First-principles data

Compound; Space group; Method; V/N [A^3/atom]
monoclinic LiBe4AlN4; C2/m; DFT-r2SCAN; 7.0